DFT results

formula, symmetry, system, method, result
C10H8N2, "P21/c, no. 14", "+3% uniaxial strain along [001], other dimensions held", r2SCAN+D3(BJ), effective mass of electrons 4.08 mₑ
SrV2O5, Pmmn, -, HSE06, volume per atom 13.5 Å³ per atom